Simulation summary

In6PoO12 [R-3, No. 148]; r2SCAN; heat of formation: -1.61 eV per atom